Formula; Space group; Case; Functional; Result
LuH2Br; R-3m; -; BEEF-vdW; formation energy per atom -1.04 eV atom⁻¹
Ti2RuPt5; Pbam; neutral Ru-on-Pt antisite (site 3 of 3), simulation box of 32 atoms; optB88-vdW; electronic DOS in a window of about ±0.4 eV centered on the Fermi energy 0.559 states/eV per atom